tetragonal OsSc2Ca3 (P4/mmm, tetragonal); HSE06 hybrid DFT; volume: 28.7 Å³ per atom
GdAgGa2Al (I-4m2); HSE06 hybrid DFT (remark: without LO-TO splitting); highest zone-center phonon frequency: 266 cm⁻¹
tetragonal Ba4Ge3O10 (I4/mmm, tetragonal); MACE-MPA-0 (machine-learned potential); elastic constant C44: 67.85 GPa; Poisson's ratio (Hill average): 0.256; longitudinal speed of sound in a polycrystal: 5.572 km/s; transverse speed of sound in a polycrystal: 3.192 km/s; elastic Debye temperature: 440.8 K
cubic SrBaSi4 (F-43m, cubic); DFT (PBEsol); longitudinal speed of sound in a polycrystal: 4.058 km/s; transverse speed of sound in a polycrystal: 2.545 km/s; elastic Debye temperature: 295.6 K